First-principles data

Formula	Space group	System	Functional	Remark	Solute-vacancy binding energy (positive if they attract) [eV]
hexagonal TiB2	P6/mmm	vacancy-assisted Pt migration, substitutional on the Ti site, paired with V_Ti	RPBE on r²SCAN geometries	not checked against measurements; may not be converged with the cell's size	0.66
WC	P-6m2	Os migration by the vacancy mechanism, on W's site, paired with a vacancy of W	RPBE on r²SCAN geometries	not checked against measurements	0.36